MoW₆ [R3̄, rhombohedral], (112̄0) facet, 11.9 Å thick by PBE -> WF 4.4 eV
tantalum mononitride [P6̄m2, hexagonal], (112̄0) facet, 5.8 Å thick by r2SCAN -> WF 4.5 eV [lab value: TaN (phase not stated): work function = 4.3 eV (film, approximate, gate metal)]
NiPtGe₂ [P2₁/m, monoclinic], (010) facet, 5.4 Å thick by PBE -> WF 4.7 eV
beta-Sn3N4 [P63/m], (0001) surface, 8.6 Å film by PBE+D3(BJ) -> WF 5.6 eV
C40 tantalum digermanide, (0001) facet, 4.5 Å thick by PBE -> WF 4.2 eV
half-Heusler titanium nickel tin, (110) facet, 6.2 Å thick by PBEsol -> WF 4.4 eV
MoNbSe₄ [Cm, monoclinic], isolated sheet, 2L by PBE+D3(BJ) -> WF 5.5 eV
2H-WSSe, isolated sheet, 4L by PBE (remark: doubtful) -> WF 3.2 eV
L12 Zn₃Ti [Pm3̄m, cubic], (111) facet, 4.5 Å thick by RPBE -> WF 3.4 eV
PTaC₂ [R3m, rhombohedral], (112̄0) facet, 12.1 Å thick by r2SCAN+SOC -> WF 3.7 eV
RuB2 [Pmmn], (100) surface, 7.1 Å film by PBEsol -> WF 5.0 eV
CeCu2Ge2 [I4/mmm], (100) surface, 4.2 Å film by PBE -> WF 4.0 eV